* Sr2YBiSe5 [P-1, triclinic]: DFT (r2SCAN) E_form -1.77 eV per atom
* MnIrAl(001) surface [P4/mmm, tetragonal]: DFT (r2SCAN) surface energy per unit area 1.84 J/m²
* ScZr2SiP2S12Cl [P-1]: hybrid DFT (HSE06) theoretical direct band gap 2.74 eV
* ThTi6N2 [P-421m, tetragonal]: DFT (r2SCAN) E_form -0.95 eV per atom
* Be2B2O5 [C2, monoclinic]: DFT (r2SCAN) theoretical density 3.11 g cm⁻³, energy above the convex hull of competing phases 62 meV per atom, atomisation energy per atom 6.46 eV per atom
* Zn3O [P-6m2, hexagonal]: DFT (r2SCAN) E_form -0.54 eV per atom
* Cu2BeO4 [Pnma, orthorhombic]: DFT (r2SCAN) shear modulus G 105 GPa, Young's modulus 267 GPa
* CuGaMo2O8 [P2/c]: DFT (r2SCAN) net spin moment 0.00 μ_B/atom
* TlAgHg2Si2O2F12 [P1, triclinic]: HSEsol average volume per atom 12.0 Å^3/atom
* HfSn3 [Pmmm]: DFT (r2SCAN) theoretical E_gap 0.00 eV
* ZrNbMoN5 [P21/c, monoclinic]: DFT (r2SCAN) E_form -0.99 eV per atom
* FeGaGe2 [P4/nmm]: DFT (r2SCAN) net spin moment 0.00 μ_B/atom
* FeNiSi [P63/mmc, hexagonal]: DFT (r2SCAN) theoretical density 7.07 g cm⁻³, atomisation energy per atom 5.01 eV per atom, D(E_F) 0.491 per eV per atom
* Ni2ZnB2 [Cmmm, orthorhombic]: DFT (r2SCAN) E_form -0.17 eV per atom
* MnSnVO6 [Pbcn, orthorhombic]: r2SCAN+U+rVV10 E_form -2.11 eV per atom
* LiCuZnMn3O8 [P213, cubic], element: Li: r2SCAN+U theoretical E_g of the Li-free host 0.60 eV
* RhVO4 [P43, tetragonal]: hybrid DFT (HSE06) HSE06 bulk modulus 137 GPa, HSE06 shear modulus G 64 GPa, Young's modulus calculated with HSE06 167 GPa
* layered LiTiO2: DFT (r2SCAN) (remark: the magnetic order is undecided) largest atomic magnetic moment 0.65 μ_B, magnetisation μ_0M 0.00 T, modulus of the electron spin polarization P(E_F) 0.00 %, energy of the lowest non-ferromagnetic order relative to the ferromagnetic state -4 meV per magnetic atom
* AlHfBO5 [P21/c, monoclinic]: DFT (r2SCAN) E_form -3.22 eV per atom
* Cs2PbZnO4(100) surface [I-4, tetragonal]: DFT (r2SCAN) surface energy per unit area 0.42 J/m²
* ordered MgTe0.5Se0.5 [P-4m2, tetragonal], light: 405, lifetime: 1, gap: HSE06, bands: semilocal: a photovoltaic cell's simulation (drift-diffusion, with HSE06's gap and AMSET on r2SCAN's bands) monochromatic cell efficiency η at 405 nm 55.6 %, open-circuit voltage under 405 nm laser illumination 2.13 V, J_sc/P_in (405 nm laser) 313 mA/W, J–V curve fill factor at a laser wavelength of 405 nm 83 %
* W6Co5Al2 [C2/m, monoclinic]: DFT (r2SCAN) E_form -0.04 eV per atom
* MnSnO4(100) surface [I41md, tetragonal]: r2SCAN+U surface energy per unit area 1.10 J/m²
* Na2In3Bi3 [P3m1, trigonal]: DFT (PBEsol) theoretical density 6.59 g cm⁻³, energy above the convex hull of competing phases 49 meV per atom, D(E_F) 0.13 per eV per atom